Computed values

When SnBiSb2 (P4/mmm) is calculated with r2SCAN+rVV10, the intensity reflection coefficient at 450 nm is 91 %, the intensity reflection coefficient at 550 nm is 90 %, the intensity reflection coefficient at 633 nm is 89 % and the intensity reflection coefficient at 650 nm is 89 %.